Calculated properties

At the LAK + Boltzmann transport with a constant relaxation time level, LuMo6Se8 (No. 148) (r2SCAN structure) (remark: the same calculation in r2SCAN missed its lab check on Hall coefficients for a constant mean free path; the mean Hall coefficient's sign depends on the scattering that is assumed; so anisotropic that a polycrystal's value can lie far from the mean) shows a weak-field ordinary Hall coefficient at 295 K with the magnetic field along the a axis of 13.7 ×10⁻¹⁰ m³/C, a 295 K low-field ordinary Hall coefficient (B along c, electrons negative, holes positive) of -22.0 ×10⁻¹⁰ m³/C and a direction-averaged ordinary low-field Hall coefficient R_H at 295 K (negative for electrons) of 1.78 ×10⁻¹⁰ m³/C. According to HSE06 + Boltzmann transport with a constant relaxation time, Ca3Pd (No. 62) (r2SCAN structure, axes c < a < b) (remark: the same calculation in r2SCAN missed its lab check on Hall coefficients for a constant mean free path; the mean Hall coefficient's sign depends on the scattering that is assumed) has a weak-field ordinary Hall coefficient at 295 K with the magnetic field along the a axis of -3.18 ×10⁻¹⁰ m³/C, an ordinary low-field Hall coefficient R_H for B ∥ b at 295 K (negative for electrons) of -1.92 ×10⁻¹⁰ m³/C, a 295 K low-field ordinary Hall coefficient (B along c, electrons negative, holes positive) of 1.65 ×10⁻¹⁰ m³/C and a direction-averaged ordinary low-field Hall coefficient R_H at 295 K (negative for electrons) of -1.15 ×10⁻¹⁰ m³/C.